Compound; Space group; System; Theory; Remark; Result
Ba2Rh2Zn; R-3m; -; r²SCAN; -; density of states within about 0.2 eV of the Fermi level 0.679 states/eV per atom
CaFeOTe; No. 63; -; HSE; -; "density 4.790 g/cm³; mean distance to the nearest neighbour 2.312 Å; lattice constant a 4.077 Å; lattice constant b 6.188 Å; lattice constant c 6.892 Å; β of the conventional cell 107.2 °"
AlAs₄Ga₄N; No. 160; -; HSE; -; energy of formation -0.34 eV/atom
CoGe₃Ni₅; No. 38; -; r²SCAN; doubtful; bulk modulus 184 GPa
C₆H₆INO; No. 4; -; r2SCAN+D3(BJ); -; volume 11.4 Å³/atom
Cu₂NiTaTi; No. 129; -1.2% biaxial strain parallel to (110); PET-OMat-S (machine-learned potential); -; "energy relative to the unstrained cell 4.065 meV/atom; mean in-plane stress, positive in tension -3.959 GPa"
Cd₂CuGaTe₄; No. 31; -; GGA-PBEsol; -; energy of formation -0.29 eV/atom
La2TiZnAs2O2; P-4m2; +1.5% uniaxial strain along [100], other dimensions held; PBEsol+DMFT; -; "largest lasting moment of a d shell in the paramagnet 0.494 μB; largest instantaneous moment of a d shell 1.700 μB; mass enhancement of the quasiparticles 1.364"
Ca₂O₆PSb; No. 63; -; r²SCAN; -; "density 3.598 g/cm³; mean distance to the nearest neighbour 1.835 Å; lattice constant a 8.870 Å; lattice constant b 12.62 Å; lattice constant c 5.426 Å; mean distance from the Ca site to its 5 nearest neighbours 2.321 Å"
2H-CuO₂Y; -; +1.2% biaxial strain parallel to (101̄0); MVS; doubtful; hole mass (harmonic mean over directions) 1.896 m_e
Cr4PtPd2Ni3; P4mm; -; GGA-PBEsol; not the ground state; "density 10.91 g/cm³; mean distance to the nearest neighbour 2.498 Å; lattice constant a 2.560 Å; lattice constant c 18.38 Å; mean distance from the Cr site to its 12 nearest neighbours 2.549 Å"
Bi₂ClS₄Y; No. 12; external pressure of 1 GPa; M06-HF; -; calculated smallest direct gap 7.285 eV
BaHgPbSr; No. 216; -; DFT-LDA; -; "shear modulus (Hill average) 19.59 GPa; Young's modulus (Hill average) 49.55 GPa; elastic constant C11 55.02 GPa; elastic constant C12 25.08 GPa; elastic constant C44 23.46 GPa; Poisson's ratio (Hill average) 0.265"
C₂₄H₁₂Cl₄N₄O₂S₈; No. 2; -; mBEEF; -; density of states within about 0.4 eV of the Fermi level 0.082 states/eV per atom
VGe₂ (vanadium digermanide); No. 139; -; GGA-PBEsol; -; "density of states within about 0.2 eV of the Fermi level 0.423 states/eV per atom; mean Fermi velocity 4.871 10⁵ m/s; shear modulus (Hill average) 114.1 GPa; Young's modulus (Hill average) 272.1 GPa; elastic constant C11 233.1 GPa; elastic constant C12 127.2 GPa"
Hf6VSb2; P-62m; at 6 GPa; r²SCAN; -; change in volume -4.418 %